Calculated properties

an O vacancy near the HfO2/In-terminated InP(001) interface (3.3 Å into the amorphous HfO2 from interface 1, the upper cation-terminated (001) face of InP against HfO2, at a site bonded to 4 Hf) was studied in TASK (remark: one site in one model; one charge is only metastable; the same calculation in HSE06 missed its lab check), where its transition level above valence band of InP (+1/0) equals 2.07 eV.
a near-interface In vacancy at Al2O3 on In-terminated InP(001) (interface 1, upper (001) surface of InP, cation-terminated, adjoining Al2O3: site 0.2 Å within InP, bonded to 3 O + 2 P) was studied in TASK (remark: one site in one model; a metastable level in HSE06; the defect moves or rebonds away from this site; includes a wider rearrangement of the stack; the same calculation in HSE06 missed its lab check), where its transition level above valence band of InP (+3/+2) equals 1.47 eV.